Computed values

Q: What does HSE06+rVV10 on r2SCAN+rVV10 geometries give for one Ca adatom on free-standing monolayer 1T-PtSe2 with one Pt vacancy (adsorption from the upper side, 47 sheet atoms per supercell)?
A: The highest occupied eigenvalue aligned to the electrostatic vacuum potential on the atom's side is -5.77 eV and the LUMO energy relative to the vacuum level on the atom's side is -4.87 eV.